DFT results

TM gives ScCuSnS₃ (Cmc2₁, #36) an orientationally averaged effective hole mass (harmonic average) of 1.274 m0.
TASK predicts that an ultrathin sheet of platinum disulfide (R3̄m, #166) (1 layer) (remark: doubtful) has an orientationally averaged effective hole mass (harmonic average) of 1.252 m0.
PBEsol gives ordered Rb₀.₄Na₀.₆Br (C2/m, #12) an orientationally averaged effective hole mass (harmonic average) of 1.245 m0, an isotropic shear modulus μ (Hill approximation) of 8.50 GPa, a Hill Young's modulus EH of 21.82 GPa, a VRH Poisson's ratio of 0.283 and a longitudinal acoustic velocity (polycrystalline average) of 2.905 km s⁻¹.
rVV10 gives CuTeSeCl (P2₁/c, #14) (remark: doubtful) an orientationally averaged effective hole mass (harmonic average) of 2.304 m0.
r2SCAN+D3(BJ)-ATM gives CsLaTe₂ (R3̄m, #166) an orientationally averaged effective hole mass (harmonic average) of 0.529 m0.
SCAN predicts that BiSbSSe₂ (Cm, #8) has an orientationally averaged effective hole mass (harmonic average) of 0.335 m0.
LDA gives Sr₂CdGe₂OS₆ (P4̄2₁m, #113) (remark: doubtful) an orientationally averaged effective hole mass (harmonic average) of 1.305 m0.
vdW-DF-cx predicts that K2AuI2Br3 (P1) has an orientationally averaged effective hole mass (harmonic average) of 0.299 m0.
BLYP+D3 gives BiSbSe₃ (Cm, #8) an orientationally averaged effective hole mass (harmonic average) of 0.718 m0.
PBEsol predicts that FrAg₂CuTe₂ (C2/m, #12) has an orientationally averaged effective hole mass (harmonic average) of 0.467 m0.
r2SCAN predicts that Ac₄Cu₂Ag₂O₄SeS₃ (Fmm2, #42) has an orientationally averaged effective hole mass (harmonic average) of 0.744 m0 and an E_mix (ref. Ac₄Cu₄O₄SeS₃ and Ac₄Ag₄O₄SeS₃, both I4mm) of 19.97 meV per atom.
r2SCAN predicts that BaSr₂TaN₃ (Amm2, #38) (remark: doubtful) has an orientationally averaged effective hole mass (harmonic average) of 1.245 m0.
r2SCAN predicts that Lu₂SiGeO₇ (Cm, #8) (remark: doubtful) has an orientationally averaged effective hole mass (harmonic average) of 2.955 m0.
r2SCAN+D3(BJ)-ATM gives Al₃Ga₃P₅As (P1, #1) an orientationally averaged effective hole mass (harmonic average) of 0.286 m0 and an E_mix (ref. Ga₆P₅As and Al₆P₅As, both C2) of 3.831 meV per atom.
PBEsol gives SrBa₂PbTe₄ (P2/m, #10) an orientationally averaged effective hole mass (harmonic average) of 0.525 m0.
PBEsol gives Na₂CdBr₂Cl₂ (Cmmm, #65) (remark: doubtful) an orientationally averaged effective hole mass (harmonic average) of 1.205 m0.
PBEsol gives Cs₂ThI₆ (Fm3̄m, #225) (remark: doubtful) an orientationally averaged effective hole mass (harmonic average) of 0.947 m0.
r2SCAN predicts that SrTe₃ (P4̄2₁m, #113) has an orientationally averaged effective hole mass (harmonic average) of 0.867 m0 and a median of the energy distribution of optical transitions of 2.824 eV.
r2SCAN predicts that MgIn2SiO6 (I4/m) (remark: doubtful) has an orientationally averaged effective hole mass (harmonic average) of 2.288 m0.
r2SCAN gives AcAt3 (P63/m) an orientationally averaged effective hole mass (harmonic average) of 0.593 m0.
r2SCAN predicts that Bi4S5Se (C2/m) (remark: doubtful) has an orientationally averaged effective hole mass (harmonic average) of 0.936 m0.
LDA predicts that TaOI₂ (C2/m, #12) (remark: doubtful) has an orientationally averaged effective hole mass (harmonic average) of 1.280 m0.
r2SCAN predicts that Ag2Cu2AlInGa2Se4Te4 (C2) has an orientationally averaged effective hole mass (harmonic average) of 0.232 m0 and an E_mix (ref. AgCuAlGaSe₂Te₂ and AgCuInGaSe₂Te₂, both C2) of 3.763 meV per atom.
HSE12s predicts that FrMnBr₃ (P6₃/mmc, #194) (remark: not the ground state) has an orientationally averaged effective hole mass (harmonic average) of 1.171 m0 and a maximum spin magnetic moment on a single atom of 4.709 μ_B.